DFT results

compound  space group  case  theory  remark  result
aqueous Si(CH2SiH3)(OH)2-CH2SiH3 + H3O⁺ acid hydrolysis reaction (Si–C cleavage, cluster model of SiC or SiCO)  -  direct mechanism with no adduct intermediate, 3 additional explicit waters, etchant concentration 1 mol/L  ωB97M-V/SMD//B3LYP-D4  this method missed its lab check; the change with temperature is unreliable; a lower path may exist; probably too high, as the hydronium must stay beside the bond  largest free energy barrier at 80 °C measured from the reactants or any preceding minimum 169.6 kJ/mol; log10(k_Eyring/s⁻¹) per bond at 80 °C with 1 mol/L etchant -12.2; largest free energy barrier at 160 °C measured from the reactants or any preceding minimum 185.9 kJ/mol; log10(k_Eyring/s⁻¹) per bond at 160 °C with 1 mol/L etchant -9.5
Mn at the coincidence interface of Cu(111) with β-Si3N4(0001)  -  one solute atom per 0.50 nm², matched at 9:1 surface cells, rotated by 0°, Si3N4 strained by -0.3% and -0.3%  DFT-r2SCAN  this method missed its lab check; an idealized interface, with no sites tried inside the Si3N4; the conductor would break within itself first; the fracture surfaces are metastable  Rice-Wang embrittlement energy per solute atom, signed negative for embrittlers and positive for cohesion enhancers, solute ending up on the Cu fracture surface 0.23 eV; ΔW_sep per unit area, solute staying with the Cu slab on separation 0.07 J/m²
HF-treated amorphous Al2O3 (bare before treatment, 7.2 HF/nm² adsorbed)  -  surface area of 1.11 nm² per cell  r2SCAN+rVV10  a rebuilt layer, which a real surface needn't reach; one patch of a glass that a learned potential made  mean Bader charge before modification of surface Al bonded to 1 F of the added atoms 2.57 e; mean net atomic charge (Bader) after modification, surface Al with 1 added F neighbors 2.60 e; mean Al–O back-bond length before modification, for back bonds that stay intact, surface Al bonded to 1 of the added F 1.772 Å; mean bond distance from surface Al carrying 1 added F to its back-bonded O neighbours, intact bonds, after modification 1.807 Å
bare (110)-oriented molybdenum surface  -  Al atom (in C4H10AlO; bonded to O and C, and to 2 Mo of the surface) of reacted AlMe2(OiPr) (split into C4H10AlO (on Mo) and CH3 (on Mo)), coverage 0.89 × 10¹⁴ cm⁻²  r2SCAN+rVV10  other products may be lower  d_Al-O 1.87 Å; d_Al-C 1.96 Å; min. Al-Mo bond length (to surface) 2.62 Å; maximum Al–Mo bond distance to the substrate 2.84 Å; vertical distance above the highest heavy atom of the adsorbate-free surface 2.2 Å
isolated Sb⁰–Pt⁰ atom pair  -  lowest electronic state found, unrestricted calculation  scalar-relativistic r2SCAN  -  number of spin-up minus spin-down electrons with the atoms 1.6 Å apart 1; number of spin-up minus spin-down electrons with the atoms 1.8 Å apart 1; number of spin-up minus spin-down electrons with the atoms 2 Å apart 1; number of spin-up minus spin-down electrons with the atoms 2.2 Å apart 1
a-InGaZnO (In:Ga:Zn = 2:2:1)  -  In atom (bonded to 5 O at 2.05 to 2.43 Å), undefected host, quenched structure no. 7  DFT-r2SCAN  such values missed their lab check, which had only other elements; a learned potential made the glass  nuclear quadrupole interaction constant C_Q(¹¹⁵In) 256 MHz; EFG tensor asymmetry 0.76
perovskite cell of 8 BaTiO3 units with 2 of its titanium atoms replaced by tin  -  one special quasirandom structure, stress-free  r2SCAN+rVV10  not checked against measurements  energy with respect to 0.75 BaTiO3 + 0.25 BaSnO3 in their perovskite phases -4.0 meV per formula unit
W2C  P-31m  Co migration by the vacancy mechanism, on W's site, paired with a vacancy of W  DFT-r2SCAN  this method missed its lab check; a lower path may be missing  activation energy of diffusion at a fixed vacancy concentration 2.47 eV
methylated amorphous SiO2 (a model of SiOCH), with 2.8 Si-CH3 and 1.4 OH per nm²  -  SiHCl3 adsorbed, 1.45 nm² cell  HSE06-D3(BJ)//r2SCAN+rVV10  not checked against measurements; one patch of a glass that a learned potential made; the slab may have a lower form  molecular adsorption energy (negative if bound) -0.63 eV
a-InGaZnO (In:Ga:Zn = 4:1:1)  -  In atom (bonded to 6 O at 2.07 to 2.30 Å), undefected host, quenched structure no. 4  LAK on r2SCAN geometries  such values missed their lab check, which had only other elements; a learned potential made the glass  nuclear quadrupole interaction constant C_Q(¹¹⁵In) 157 MHz
gaseous FeF(CO)4  -  name: tetracarbonylfluoroiron  ωB97M-V//ωB97X-D3(BJ)  not checked against measurements; far from the other functionals  ionization energy without geometry relaxation 8.14 eV
YAl2Ge2  P-3m1  r2SCAN structure  HSE06 + Boltzmann transport with a constant mean free path  the same calculation in r2SCAN missed its lab check; so anisotropic that a polycrystal's value can lie far from the mean  ordinary low-field Hall coefficient RH for B ∥ a at 295 K (negative for electrons) -8.17 ×10⁻¹⁰ m³/C; ordinary part of the weak-field Hall coefficient at 295 K for H//c (RH < 0 if electron-like) -1.55 ×10⁻¹⁰ m³/C; orientationally averaged weak-field ordinary Hall coefficient at 295 K -5.96 ×10⁻¹⁰ m³/C
hydrogenated amorphous silicon carbide (SiC:H) with 42% H (modelled as Si40C44H60)  -  reaction Si-H + H2O → Si-OH + H2 of one molecule with one Si-H bond, at one 1.48 Å bond picked as typical, with the attacked Si bonded to H at 1.48, C at 1.92, C at 1.93 and C at 2.03 Å, and the leaving H to 1 Si  r2SCAN+rVV10  this method missed its lab check on reaction energies; the glass is a bond-switching model  reaction free energy (25 °C, 1 bar of each gas, by-product in the gas phase) -0.70 eV; reaction free energy (400 °C, 1 bar of each gas, by-product in the gas phase) -0.58 eV; reaction free energy (900 °C, 1 bar of each gas, by-product in the gas phase) -0.46 eV
the gas-phase dissociation Ru(C2H4)(CO)⁻ → Ru(C2H4)⁻ + CO  -  -  ωB97M-V//ωB97X-D3(BJ)  not checked against measurements; spin-contaminated  dissociation energy (T = 0 K) 2.38 eV
fluorinated wurtzite ZnO(10-10), with 11.9 F per nm²  -  ligand transfer F* + BBr3 → Br* + BFBr2, which hands Br to a top Zn atom (originally bonded to 4 F and 1 O), 1.34 nm² cell  transition-state theory on ωB97M-V//r2SCAN+rVV10  r2SCAN+rVV10 missed its lab check on barriers; a barrierless path may exist; a higher saddle may lie on the way; much of the barrier may be the way back from a partly reacted state; the barrier may be largely the molecule's release from another site; the surface is metastable, as it has a lower form  log10 of the reaction rate per free site (s⁻¹) from the gas at 1 Torr and 350 °C 4.3; lg(k/s⁻¹) at 150 °C, reactant already adsorbed 7.2; lg(k/s⁻¹) at 250 °C, reactant already adsorbed 8.5; lg(k/s⁻¹) at 350 °C, reactant already adsorbed 9.3
monoclinic HfO2  P21/c  interstitial C, net spin 1 μB at charge -3 and 0 μB at charge -4, in a metastable form at charge -4  DFT-HSE06  one charge is never the lowest (negative U); the same atoms are lower as another defect; the host also self-traps holes; such barriers missed their lab check, and real ones can be far lower  Marcus hole-capture barrier, q = -4 1.56 eV